DFT results

WV2O8 in P1, triclinic, ordered Cm structure with 20% unlike-atom pairs / DFT (PBEsol) / V/N 12.8 Å^3/atom
Ni3CoV4Si4 in Pmm2, orthorhombic, at 8 GPa / hybrid DFT (HSE06) / V/N 12.7 Å^3/atom
In5N2Sb3 in Imm2, orthorhombic, uniaxial [010] strain of +1.6% / DFT (PBEsol) / V/N 23.1 Å^3/atom
In2Nb3Hf in P1, triclinic / DFT (r2SCAN) / V/N 19.7 Å^3/atom
Ca2CrO4 in I4/mmm, spins alternating (001) planes / DFT (PBEsol) / V/N 11.4 Å^3/atom
SnAl3IrY3Ge in P-6, hexagonal, uniaxial [11-20] strain of +1.5% / DFT (r2SCAN) / V/N 20.9 Å^3/atom
Fe5IrSi2 in P-4m2 / SevenNet-l3i5 (machine-learned potential) / V/N 11.4 Å^3/atom
InGa3PBi3 in Pmm2, orthorhombic / DFT (PBEsol) / V/N 29.7 Å^3/atom